Task: estimate the HSE06 result for Na2FeRhO4 (space group P2/m).
Answer: calculated band-gap energy 2.33 eV

Q: What does HSE06 give for Li2Ni3O6 (space group P-1)?
A: The calculated band-gap energy is 1.88 eV.

Task: estimate the HSE06 result for Cu2NiTeO6 (space group I212121).
Answer: calculated band-gap energy 3.04 eV

Task: estimate the r²SCAN result for BaNiAuP (space group P4/nmm).
Answer: calculated band-gap energy 0.00 eV